First-principles data

crystal	symmetry	system	functional	remark	result
surface reaction cyclo[CH2CH2CH2CH2CH2CH2CH2CH](ads) → cyclo[CH2CH2CH2CH2CH2CH2CHCH](ads) + H(ads) on Ir(111)	-	-	r2SCAN+rVV10//rev-vdW-DF2	the same calculation in rev-vdW-DF2 missed its lab check	activation barrier relative to the adsorbed reactant 0.37 eV
an isolated pair of neutral Cl and Te atoms	-	lowest electronic state found, head-on collision, by centre-of-mass energy	scalar-relativistic PBE0	not checked against measurements	classical turning point at 1000 eV 0.589 Å; classical turning point at 3000 eV 0.3963 Å
Ge	Fd-3m, no. 227	fully relaxed (111)[-1-12] shear deformation	DFT-r2SCAN	past the first instability in r2SCAN	lowest Christoffel eigenvalue ρv² over all propagation directions at 24.5% shear strain -5.2 GPa
loss of one H atom from adsorbed CH2C to the surface, forming CHC* and H*, on Si-terminated MoSi2(112) in the tetragonal phase	-	-	rev-vdW-DF2	not checked against measurements; the surface itself rearranges	reaction energy relative to isolated adsorbed species, without coadsorbate interactions -0.09 eV
a-InGaO (In:Ga = 3:1)	-	O atom (neighbours Ga at 1.84 Å (which has 4 O), In at 2.10 Å (6 O), In at 2.17 Å (6 O); 2.51 Å from the defect) at an O vacancy (charge 0; the missing O was bonded to 1 In and 2 Ga; nearest metals Ga at 1.5 Å, In at 1.9 Å, Ga at 2.4 Å, Ga at 2.7 Å and Ga at 3.5 Å)	LAK on r2SCAN geometries	such values missed their lab check; a learned potential made the glass	nuclear quadrupole coupling constant C_Q of ¹⁷O 4.58 MHz; quadrupolar asymmetry parameter η_Q 0.43
gaseous Ga(vinyl)3⁺	-	doublet, cation of: trivinylgallium	ωB97X-D3(BJ)	-	center-to-ligand d_min(Ga–C) 1.907 Å; longest center-to-ligand Ga–C distance 2.181 Å; minimum bond angle θ(C–Ga–C) 104 deg; ∠(C–Ga–C)_max 148 deg
Zr–N bond cleavage in ZrF3-NHZr(OH)3 (a cluster model of an oxidized zirconium nitride surface) by HF2⁻ in aqueous solution	-	with 3 extra explicit water molecules and 1 M etchant, route where the new group first attaches to the metal	ωB97M-V/SMD//B3LYP-D4	this method missed its lab check; another path, with a much lower barrier, may be taken instead; the metal has fewer neighbors than in many solids, so may react far more easily than its film; the metal may hold too few waters; ωB97M-V's barriers on metals are below measured ones; forms with a further bridge, which can be much lower, were left out	gas-phase electronic contribution to ΔG‡ at 25 °C 103.6 kJ/mol; ΔΔG‡_solv (continuum model, 25 °C) -12.0 kJ/mol; zero-point energy contribution to the Gibbs free energy of activation at 25 °C -6.1 kJ/mol; thermal enthalpy contribution to ΔG‡ at 25 °C 0.0 kJ/mol; contribution of the entropy of activation to ΔG‡ at 25 °C (−TΔS‡) -1.1 kJ/mol
dissociative electron attachment to gas-phase GeClBr2 yielding GeClBr⁻ + Br	-	-	ωB97M-V//ωB97X-D3(BJ)	not checked against measurements	thermodynamic energy threshold E_thr at 0 K -0.20 eV